Calculated properties

We ran PBEsol on HSE06 geometries on hafnium at the germanium position neighboring phosphorus at the germanium position in α-quartz GeO2 (charge 0, spin 1/2, about C1 symmetry, nucleus: P with 4 O at 1.53 to 1.56 Å, part of the defect, 3.55 Å from the atom with the most spin) (remark: this charge is never the stable one; the isotropic part lacks core polarization; in a test radical the isotropic part was over 25% off the all-electron value) and found that its A_iso(³¹P) is -0.63 MHz and its axial hyperfine parameter b of phosphorus-31 (with A∥ = a + 2b) is 1.38 MHz.

We ran ωB97M-V//ωB97X-D3(BJ) on gaseous V(tBu)Cl3 (name: (tert-butyl)trichlorovanadium) (remark: not checked against measurements) and found that its vertical ionization energy is 8.69 eV, its adiabatic ionization energy (rearranged cation) is 7.95 eV, its vertical electron affinity (VEA) is 2.65 eV, its adiabatic electron affinity (rearranged anion) is 3.34 eV and its vertical detachment energy of the rearranged negative ion is 3.80 eV.

We ran PBEsol on HSE06 geometries on cobalt at the lanthanum position in A-type La2O3 (charge -1, spin 3/2, about C3v symmetry, nucleus: La with 7 O at 2.33 to 2.81 Å, 3.3 Å from the atom with the most spin, mean of 3 alike) and found that its Voronoi spin population of the atom is 0.000 electrons.

When gaseous MoO2ClI (name: chloroiododioxomolybdenum) is calculated with G0W0@ωB97X-D3(BJ)//ωB97X-D3(BJ) (remark: not checked against measurements), the BE of occupied level 13 (levels counted from the highest, degeneracies grouped) is 25.4 eV and the BE of occupied level 14 (levels counted from the highest, degeneracies grouped) is 29.0 eV.

When interstitial Mo in amorphous Na2Si2O5 (charge state 0, averaged over the lowest-energy site in each cell) is calculated with DFT (r2SCAN) (remark: not checked against measurements; a learned potential made the glass), the dissolution energy relative to bulk Mo is 3.62 eV and the incorporation energy relative to an isolated Mo atom is -2.00 eV.

We ran DFT (r2SCAN) on selenium at the arsenic position neighboring silicon at the arsenic position in zinc blende GaAs (charge 0, atom: Si with 4 Ga at 2.37 to 2.38 Å, part of the defect) and found that its ground-state Bader charge of Si is -0.08 e.

When gaseous ZrC13H32N2O4, the monomer of Zr2(C7H17N2O)2(OEt)6 (C7H17N2O has SMILES CN(C)CC([O-])CN(C)C) (from the crystal with space group P-1, 2 formula units per primitive cell, hypothetical packing copied from the Ti analogue, an ordered model of a disordered crystal) is calculated with rev-vdW-DF2, the total dipole moment is 2.55 D.

We ran DFT (r2SCAN) on an O atom (bonded to 2 In, 1 Ga and 1 Zn; 3.03 Å from the defect) at an O vacancy holding one H (charge -1; as H on metal; the missing O was bonded to 3 In and 1 Ga; nearest metals In at 1.8 Å, Ga at 1.9 Å, In at 2.4 Å, In at 2.8 Å and In at 3.4 Å) in In-Ga-Zn oxide (amorphous, 10:1:1 metal atomic ratio) (remark: such values missed their lab check; a learned potential made the glass; it may ionize in a larger cell; metals trap two of the electrons, and in HSE06 such forms are almost never as stable as charge +1) and found that its ¹⁷O quadrupolar coupling constant C_Q is 3.17 MHz and its EFG asymmetry parameter η is 0.68.

When an O atom (bonded to 3 Ga; to 1 In and 2 Ga without the defect; 3.17 Å from the defect) at an O vacancy (charge 0; the missing O was bonded to 3 Ga; nearest metals Ga at 1.4 Å, Ga at 1.6 Å, Ga at 2.3 Å, In at 3.2 Å and In at 3.7 Å) in amorphous oxide of In and Ga in the atomic ratio 1:2 is calculated with HSE06 on r2SCAN geometries (remark: such values missed their lab check; a learned potential made the glass; includes a lasting rearrangement of the glass), the ¹⁷O quadrupolar coupling constant C_Q is 4.79 MHz.

We ran DFT (PBEsol) on Ti60Al15C25 in the amorphous state (quenched from the melt) (remark: some light atoms bonded to each other; a learned potential made the glass) and found that its DOS at the Fermi level is 0.83 states/(eV atom).

We ran RPBE//r2SCAN+rVV10 on the etch step *NbO + *F → NbOF(g) (the Nb is an adatom, and takes F from the terrace) on Nb(110) with its terrace covered by 0.8 F per nm² (periodic surface cell, 1.23 nm² in area) (remark: not checked against measurements; the open-shell product is less sure) and found that its energy change on desorption of the gaseous product is 4.07 eV.

We ran PBE0-D3(BJ)//ωB97X-D3(BJ) on a ligand-transfer intermediate in the gas-phase reaction ReF6 + Al(CH3)2Cl → ReClF5 + Al(CH3)2F (doublet, with both the old and the new bonds) (remark: not checked against measurements; strong spin-orbit coupling is left out) and found that its enthalpy relative to the separated reactants at 298 K is -25.4 kJ mol⁻¹.

We ran r2SCAN+rVV10 on the tetragonal polymorph of HfO2 (P42/nmc) with 6.25% of its cation sites taken by La and 6.25% by P (fully relaxed, single Hf28La2P2O64 SQS) (remark: the tetragonal cell is distorted, and is tetragonal only on average; the cell is held, and may deform if free) and found that its Z*(La), mean is 4.26 e, its Z*(Hf), mean is 5.22 e, its Z*(P), mean is 4.08 e and its Z*(O), mean is -2.55 e.

We ran RPBE on He bound to a monovacancy in cubic Co (Fm-3m) (ferromagnetic, He with 12 Co neighbors) and found that its Bader charge on He is -0.11 e, its volume of the He atom's Bader basin is 5.2 Å³, its He magnetic moment is 0.01 μB and its total magnetic moment change ΔM with respect to the pristine host is -1.7 μB.

We ran CCSD(T)//ωB97X-D3(BJ) on gaseous Zr(allyl)Cl3 (name: (allyl)trichlorozirconium) (remark: not checked against measurements) and found that its vertical ionization energy is 9.14 eV, its adiabatic ionisation energy is 8.51 eV, its vertical electron affinity (VEA) is 0.99 eV, its EA_ad is 1.61 eV and its VDE of the anion is 2.05 eV.

We ran RPBE//r2SCAN+rVV10 on the reaction N-H* + TiI4 → N-TiI3* + HI (first ligand exchange) on TiN(111) where the next N layer is entirely NH (slab model with a 0.93 nm² lateral cell) (remark: r2SCAN+rVV10 missed its lab check on barriers; a higher saddle may lie on the way; crowded by its periodic images; no saddle was found) and found that its barrier height with respect to the start of the path is 0.40 eV.

We ran DLPNO-CCSD(T)/CBS//B3LYP-D4 plus ωB97M-V/SMD solvation on the aqueous SiF3-CH2SiH3 + NH2O⁻ reaction (Si-C bond broken, SiC or SiCO cluster model) (3 extra explicit H2O, [etchant] = 1 M, associative pathway) (remark: this method missed its lab check; no saddle was found, so a constrained structure stands in for it) and found that its free energy of TS1 with respect to the isolated reactants at 25 °C (Si–O formation with 2 H transfers) is 43.8 kJ mol⁻¹.

We ran r2SCAN-D4/SMD//B3LYP-D4 on the transformation of HF plus SiH2(NH2)(SiH3) into SiH2F(NH2) plus SiH4 under aqueous conditions (un-ionized molecules at 1 M in pure water, without explicit solvation) (remark: checked against only a few measurements; the continuum hydrates HF too weakly) and found that its free-energy change ΔG from reactants to products at 25 °C is -148.7 kJ mol⁻¹.

When the silyl-transfer reaction Rh(CH2CHCH2)3 + Si2Cl6 → Rh(CH2CHCH2)2(SiCl3) + SiCl3CH2CHCH2 in the gas phase is calculated with ωB97X-D3(BJ), the r(Rh–Si) for the bond formed in the first product is 2.24 Å, the MBO of the newly formed Rh–Si bond in product 1 is 0.95, the net atomic charge of Rh in the first product by Hirshfeld partitioning is 0.23 e, the new Si–C bond length in the second product is 1.85 Å, the Mayer bond order of the second product's new silicon–carbon bond is 1.10 and the Hirshfeld partial charge q(Si) in the second product is 0.36 e.

When tantalum at the aluminum position in 2H-AlN (spin state with total moment 0 μB for defect charge +2 and 1 μB for defect charge +1) is calculated with HISS (remark: from an extrapolated curve; such barriers missed their lab check, and real ones can be far lower), the classical electron trapping barrier from configuration-coordinate potential energy curves, defect charge +2 before capture is 1.40 eV.

We ran RPBE//r2SCAN+rVV10 on the reaction Ca* + 2 F* + 2 H(Me2amd)(g) → Ca vacancy + Ca(Me2amd)2(g) + 2 HF(g) (Me2amd = N,N'-dimethylacetamidinate) at a top Ca atom (originally bonded to 7 F) on (111) CaF2 (periodic surface cell, 1.52 nm² in area) (remark: r2SCAN+rVV10 missed its lab check on which materials etch) and found that its energy of the overall reaction per atom removed is 5.65 eV.

We ran HSE06 on r2SCAN geometries on an O atom (bonded to 2 In and 1 Ga; 3.86 Å from the defect) at an O vacancy (charge 0; the missing O was bonded to 2 In and 2 Zn; nearest metals In at 1.7 Å, Zn at 1.7 Å, In at 2.4 Å, Zn at 2.7 Å and Zn at 3.1 Å) in In-Ga-Zn oxide (amorphous, 5:1:6 metal atomic ratio) (remark: such values missed their lab check; a learned potential made the glass) and found that its ¹⁷O quadrupolar coupling constant C_Q is 4.27 MHz.

We ran r2SCAN ΔSCF on r2SCAN+rVV10 geometries on an N atom (in C8H26N4Zr; bonded to H, 2 C and Zr; donating an H bond to O; one of 2 alike) of reacted Zr(NMe2)4 (turned into C8H26N4Zr (with H2 from the slab, on O)) on (-111)-oriented monoclinic HfO2 with a hydroxylated surface holding 2.3 terminal OH, 2.3 bridged OH and 2.3 H2O per square nanometre (coverage = 0.76/nm2) (remark: its lab check passed, but had no case like this; other products may be lower) and found that its N 1s core-level binding energy (CLBE, from the surface's pre-adsorption vacuum level, aligned to one measured peak) is 404.68 eV.

We ran LAK on r2SCAN geometries on an O atom (bonded to 3 In; 2.66 Å from the defect) at an O vacancy holding two H (charge 0; as two H on metals; the missing O was bonded to 1 In, 1 Ga and 1 Zn; nearest metals Ga at 1.7 Å, Zn at 2.1 Å, In at 2.2 Å, Zn at 3.4 Å and Ga at 3.5 Å) in In-Ga-Zn oxide (amorphous, 2:1:2 metal atomic ratio) (remark: such values missed their lab check; a learned potential made the glass) and found that its ¹⁷O quadrupolar coupling constant C_Q is 5.62 MHz.